HSE06 run on monoclinic ordered In₀.₃₇₅Ga₀.₂₅Al₀.₃₇₅As (No. 8), Sn_{Ga} defect (site 1 of 2), substituted fraction x = 1/6 (remark: doubtful) finished: ΔE_sub = 1.54 eV
PBEsol run on tetragonal BaZrO₃ (No. 140), Y_{Zr} defect, substituted fraction x = 1/8 finished: ΔE_sub = 3.00 eV
PBEsol run on monoclinic ordered Mg₀.₂₅Cd₀.₅Zn₀.₂₅O (No. 12), Cu_{Cd} defect, substituted fraction x = 1/8 finished: ΔE_sub = 1.63 eV
HSE06 run on A15 Mo3Si (Pm-3n), Ir substituting for Mo, 1 in 24 finished: ΔE_sub = 0.94 eV
HSE06 run on tetragonal La₃Zn₂Ga (No. 123), Ag_{Zn} defect, substituted fraction x = 1/8 finished: ΔE_sub = 0.10 eV
HSE06 run on orthorhombic Ca₂Ga₂O₅ (No. 46), Zr_{Ga} defect (4-fold site), substituted fraction x = 1/8 finished: ΔE_sub = -0.88 eV
SevenNet-0 (machine-learned potential) run on wollastonite-type CaGeO₃, Sc_{Ca} defect (site 3 of 3), substituted fraction x = 1/6 finished: ΔE_sub = -0.12 eV
vdW-DF3-opt1 run on tetragonal TiS₂ (No. 141), Te_{Ti} defect, substituted fraction x = 1/8 (remark: doubtful: it includes the strain energy of another functional's geometry) finished: ΔE_sub = 4.47 eV
MACE-MPA-0 (machine-learned potential) run on hexagonal Zr₅Sb₄ (No. 193), P_{Sb} defect (8-fold site), substituted fraction x = 1/16 finished: ΔE_sub = -1.85 eV
r²SCAN run on Zr3AlN (Cmcm), Ta substituting for Zr (14-fold site), 1 in 18 finished: ΔE_sub = 0.83 eV
HSE06 run on monoclinic Ca₂MgRuO₆ (No. 12), Li_{Mg} defect, substituted fraction x = 1/4 (remark: doubtful: it includes the strain energy of another functional's geometry) finished: ΔE_sub = 3.60 eV
PET-OMAD-S (machine-learned potential) run on trigonal HfRhGe (No. 157), Zn_{Ge} defect (next to 3 Hf and 6 Rh), substituted fraction x = 1/9 finished: ΔE_sub = 0.75 eV
r2SCAN+SOC run on HfAgGe2 (P4/nmm), Si substituting for Ge (next to 4 Ge and 4 Hf), 1 in 16 (remark: doubtful: it includes the strain energy of another functional's geometry) finished: ΔE_sub = 0.01 eV
MS-B86bl run on tetragonal Ta₂Si (No. 140), Ti_{Si} defect, substituted fraction x = 1/8 (remark: doubtful: it includes the strain energy of another functional's geometry) finished: ΔE_sub = 3.01 eV
PET-MAD-S 1.6 (machine-learned potential) run on orthorhombic BaY₂O₄ (No. 63), Sc_{Ba} defect, substituted fraction x = 1/4 finished: ΔE_sub = 0.50 eV
r2SCAN+D3(BJ) run on TaSn2SSe5 (P3m1), Pb substituting for Sn (next to 6 Se), 1 in 8 finished: ΔE_sub = 1.11 eV